DFT results

| formula | space group | method | remark | formation energy [eV/atom] |
|---|---|---|---|---|
| Ti2Pt3Zn | No. 12 | DFT (LDA) | doubtful: it includes the strain energy of another functional's geometry | -0.87 |